DFT results

According to HSEsol+SOC, Ge3S3Se2Te [P3m1] has an electronic density of states near the Fermi level (within about 0.2 eV) of 0.243 states/eV per atom. According to HSE, MgNbZnNi [F-43m] has an electronic density of states near the Fermi level (within about 0.2 eV) of 0.495 states/eV per atom and a mean Fermi speed of 4.251 10⁵ m/s. At the GGA-PBEsol level, CuPtW [P4/nmm] (biaxial ε∥ = -1%, (110) plane) shows an electronic density of states near the Fermi level (within about 0.2 eV) of 0.441 states/eV per atom, an E_strained − E_unstrained of 2.631 meV/atom and a ⟨σ∥⟩ (tension positive) of -2.892 GPa. According to rev-vdW-DF2, Ni2B (dinickel boride) [I4/mcm] (under uniaxial strain of -2.4% in the [001] direction) has an electronic density of states near the Fermi level (within about 0.2 eV) of 0.637 states/eV per atom. At the GGA-PBEsol level, SnAuPdZr [F-43m] shows an electronic density of states near the Fermi level (within about 0.2 eV) of 0.401 states/eV per atom, a mean Fermi speed of 6.147 10⁵ m/s, a stiffness matrix element C11 of 139.5 GPa, a stiffness matrix element C12 of 148.4 GPa and a stiffness matrix element C44 of 53.77 GPa. According to GGA-PBEsol, InGa2Rh [I-4m2] has an electronic density of states near the Fermi level (within about 0.2 eV) of 0.624 states/eV per atom, a mean Fermi speed of 4.569 10⁵ m/s, a direction-averaged Drude plasma frequency of 5.176 eV, a bare in-plane plasma frequency ωp,ab of 5.588 eV, a bare c-axis plasma frequency ωp,c of 4.233 eV and an orientation-averaged ρλ product of 10.33 10⁻¹⁶ Ω m². According to SG4, AgPt [P63/mmc] has an electronic density of states near the Fermi level (within about 0.2 eV) of 0.410 states/eV per atom, a mean Fermi speed of 8.220 10⁵ m/s, a direction-averaged Drude plasma frequency of 6.893 eV, a bare in-plane plasma frequency ωp,ab of 7.573 eV, a bare c-axis plasma frequency ωp,c of 5.275 eV and an orientation-averaged ρλ product of 8.757 10⁻¹⁶ Ω m². At the OFR2 level, β-elemental tin [I41/amd] shows an electronic density of states near the Fermi level (within about 0.2 eV) of 0.459 states/eV per atom and a mean Fermi speed of 12.71 10⁵ m/s. At the HSE level, A15 V3Ge [Pm-3n] (under uniaxial strain of -0.5% in the [001] direction) shows an electronic density of states near the Fermi level (within about 0.2 eV) of 0.833 states/eV per atom, an E_strained − E_unstrained of -1.210 meV/atom and a longitudinal stress in uniaxial tension (+) or compression (−) of 0.803 GPa. According to r²SCAN+SOC, PdKCs2Cl5F [Cm] (remark: doubtful: the average over energy may be far from the value at the Fermi level itself, and can even change the other way) has an electronic density of states near the Fermi level (within about 0.2 eV) of 0.513 states/eV per atom. At the LAK level, Sc2SbBi [P63/mmc] (1.5 GPa) shows an electronic density of states near the Fermi level (within about 0.2 eV) of 0.192 states/eV per atom. According to SCAN+rVV10, PtNbS3Se [P3m1] has an electronic density of states near the Fermi level (within about 0.2 eV) of 0.651 states/eV per atom. At the AM05+SOC level, FeRuTiSc [F-43m] (at the lattice parameters of ScZrRuFe) shows an electronic density of states near the Fermi level (within about 0.2 eV) of 0.920 states/eV per atom, a maximum local spin moment of 0.825 μB and a maximum on-site orbital magnetic moment (absolute value) of 0.054 μB. According to r²SCAN+rVV10, Pb2CdAs2 [R-3m] (at the lattice parameters of CdSn2As2) has an electronic density of states near the Fermi level (within about 0.2 eV) of 0.232 states/eV per atom. According to WC, Ti3N [P6322] (remark: doubtful: the average over energy may be far from the value at the Fermi level itself, and can even change the other way) has an electronic density of states near the Fermi level (within about 0.2 eV) of 0.587 states/eV per atom. At the optB88-vdW level, V2WTaC4 [P2/m] shows an electronic density of states near the Fermi level (within about 0.2 eV) of 0.487 states/eV per atom.